With r2SCAN+rVV10, we obtain for the etch step (*O)SiF3 + HF(g) → *OH + SiF4(g) (HF breaking the last Si-O back bond, with a neighbouring group of the surface as the proton's relay; once the site has reacted with 1 HF) on α-quartz SiO$_{2}$(0001) with a geminal silanol density of 9.7 × 10^14 OH/cm² (1.44 nm² cell) (remark: this method missed its lab check on barriers; a higher saddle may lie on the way) an activation barrier (from the adsorbed state) of 0.99 eV, a transition-state energy (relative to the separated reactants) of 0.37 eV and a reverse barrier (from the adsorbed products) of 1.04 eV.
With rev-vdW-DF2//r2SCAN+rVV10, we obtain for the reaction SiH3CH3(g) → SiH3* + CH3* (dissociative adsorption) at two bonded surface atoms (bare Si and bare Si) on otherwise H-covered Si(110) (1.25 nm² cell) (remark: r2SCAN+rVV10 missed its lab check on barriers) an activation barrier (from the adsorbed state) of 1.32 eV, a transition-state energy (relative to the separated reactants) of 0.84 eV, a reverse barrier of 2.97 eV and an overall barrier (largest rise from any state to a later one) of 1.32 eV.